First-principles data

* Sr₂GeTcO₆ (P4/mmm, no. 123): r²SCAN density 6.24 g/cm³, energy above competing phases 55 meV/atom, cohesive energy 5.50 eV/atom, states at Fermi level 0.01 per eV per atom
* LiGaO₂ (I4₁/amd, no. 141): PBE net magnetic moment 0.00 μB per atom
* La₂MoO₆ (I-42m, no. 121): PBE net magnetic moment 0.00 μB per atom
* Cs3LuBr6 (R-3c): PBE formation energy -1.88 eV per atom